Formula, Method, Result
tetragonal Sn (100) on a tetragonal AgGaSe₂ (101) substrate, r²SCAN+rVV10, shortest interfacial contact distance 2.75 angstrom; interface dipole -0.74 eV
Pnma IrSi(010) on P21/m ZrSe3(001), r²SCAN+rVV10, shortest interfacial contact distance 2.36 angstrom; interface dipole 0.17 eV
hexagonal V₂AlC (0001) on a rhombohedral Ga₂O₃ (0001) substrate, r²SCAN+rVV10, shortest interfacial contact distance 2.25 angstrom; interface dipole 1.41 eV
cubic TiC (100) on a cubic InAs (100) substrate, r²SCAN+rVV10, shortest interfacial contact distance 1.90 angstrom; interface dipole -0.44 eV
tetragonal PbTiO₃ (100) on a cubic C (100) substrate, r²SCAN+rVV10, shortest interfacial contact distance 1.41 angstrom
orthorhombic W₂C (010) on a rhombohedral CaCN₂ (011̄2) substrate, r²SCAN+rVV10, shortest interfacial contact distance 2.12 angstrom; interface dipole 1.69 eV
fcc Au (111) on a rhombohedral RbIO₃ (112̄0) substrate, r²SCAN+rVV10, shortest interfacial contact distance 2.48 angstrom; interface dipole 0.84 eV
tetragonal CuAl₂ (110) on a tetragonal CaHI (001) substrate, r²SCAN+rVV10, shortest interfacial contact distance 3.15 angstrom; interface dipole 0.68 eV
I4/mmm MoSi2(001) on Pmn21 Cu2HgSiS4(110), r²SCAN+rVV10, shortest interfacial contact distance 2.23 angstrom; interface dipole 0.11 eV
rhombohedral Bi₃Se₄ (0001) on a rhombohedral MoS₂ (0001) substrate, r²SCAN+rVV10, shortest interfacial contact distance 3.41 angstrom; interface dipole -0.20 eV
cubic LiZn (100) on a tetragonal Ag₂BaGeS₄ (001) substrate, r²SCAN+rVV10, shortest interfacial contact distance 2.39 angstrom; interface dipole -0.68 eV
cubic ScPt (110) on a monoclinic La₂Si₂O₇ (011) substrate, r²SCAN+rVV10, shortest interfacial contact distance 2.11 angstrom; interface dipole 3.25 eV
cubic C (111) on a trigonal CaZn₂P₂ (0001) substrate, r²SCAN+rVV10, shortest interfacial contact distance 2.00 angstrom
orthorhombic SrSn (001) on a trigonal HfS₂ (0001) substrate, r²SCAN+rVV10, shortest interfacial contact distance 2.96 angstrom; interface dipole -1.91 eV
hexagonal AuSn (101̄0) on a hexagonal MoS₂ (0001) substrate, r²SCAN+rVV10, shortest interfacial contact distance 2.82 angstrom; interface dipole -0.37 eV
orthorhombic SrRuO₃ (010) on an orthorhombic CrB (010) substrate, r²SCAN+rVV10, shortest interfacial contact distance 1.79 angstrom
P4/nmm Ta2Se(001) on I4/mmm Rb2CaH4(001), r²SCAN+rVV10, shortest interfacial contact distance 3.23 angstrom; interface dipole 0.62 eV
fcc Al (111) on a hexagonal MoSe₂ (0001) substrate, r²SCAN+rVV10, shortest interfacial contact distance 3.14 angstrom; interface dipole -0.35 eV
cubic HfW₂ (111) on a rhombohedral Sb₂TeSe₂ (0001) substrate, r²SCAN+rVV10, shortest interfacial contact distance 2.71 angstrom
P63/mmc C(0001) on Fm-3m MgO(100), r²SCAN+rVV10, shortest interfacial contact distance 3.29 angstrom; interface dipole -0.34 eV
CsCl-type TmTl (111) on a rhombohedral InSe (0001) substrate, r²SCAN+rVV10, shortest interfacial contact distance 2.69 angstrom; interface dipole -2.04 eV
hexagonal Zr₃Al₃C₅ (0001) on an orthorhombic SnS (100) substrate, r²SCAN+rVV10, shortest interfacial contact distance 2.34 angstrom; interface dipole -1.08 eV
P-6m2 ZrTe(11-20) on Fm-3m CeO2(111), r²SCAN+rVV10, shortest interfacial contact distance 2.06 angstrom; interface dipole -0.78 eV
tetragonal CoPt (001) on a cubic InP (100) substrate, r²SCAN+rVV10, shortest interfacial contact distance 2.31 angstrom; interface dipole -0.72 eV
Im-3m Mo(110) on P63/mmc WS2(0001), r²SCAN+rVV10, shortest interfacial contact distance 2.45 angstrom; interface dipole 0.10 eV
P63/m Nb3Se4(10-10) on I-42d SiO2(001), r²SCAN+rVV10, shortest interfacial contact distance 2.28 angstrom; interface dipole -4.57 eV
Pm-3n Nb3Pt(111) on Fm-3m Mg2Sn(111), r²SCAN+rVV10, shortest interfacial contact distance 2.65 angstrom; interface dipole 0.77 eV
trigonal PtSe₂ (0001) on a tetragonal PbTiO₃ (100) substrate, r²SCAN+rVV10, shortest interfacial contact distance 2.96 angstrom; interface dipole -0.13 eV
hexagonal Ni₃N (0001) on a cubic C (111) substrate, r²SCAN+rVV10, shortest interfacial contact distance 1.94 angstrom
hexagonal NiAs (101̄0) on a tetragonal InGaAs₂ (100) [zincblende (110)] substrate, r²SCAN+rVV10, shortest interfacial contact distance 2.46 angstrom; interface dipole 0.63 eV
cubic TiIr₃ (100) on a tetragonal HfO₂ (001) substrate, r²SCAN+rVV10, shortest interfacial contact distance 1.93 angstrom; interface dipole 0.72 eV
tetragonal Sr₂Nb₅O₉ (001) on a cubic Xe (100) substrate, r²SCAN+rVV10, shortest interfacial contact distance 3.14 angstrom; interface dipole 0.97 eV